First-principles data

At the DFT-r2SCAN level, wz-ZnO with a cation-site Mg concentration of 33.3% ((0001) film, equibiaxial strain +3%, one SQS realization (Zn32Mg16O48), lowest unconstrained path found for polarization switching in 48 f.u.) (remark: not checked against measurements) shows a polarization switching barrier of 44.0 meV per formula unit. According to optB88-vdW//rev-vdW-DF2, HN(CH3)2* on Si-terminated IrSi(011) (setting with b < a < c) (remark: the same calculation in rev-vdW-DF2 missed its lab check on binding energies) has a harmonic Gibbs free energy of adsorption at 10 Pa and 200 °C of -0.37 eV, a harmonic Gibbs free energy of adsorption at 10 Pa and 300 °C of -0.12 eV and a harmonic Gibbs free energy of adsorption at 10 Pa and 400 °C of 0.14 eV.